First-principles data

gas-phase dissociation BuPO3H2⁻ → nBu⁻ + PO(OH)2, parent molecule: butylphosphonic acid
functional: ωB97M-V//ωB97X-D3(BJ)
remark: not checked against measurements; more diffuse functions might bind the anion more; the ion is at best metastable
energy of dissociation at 0 K: 3.58 eV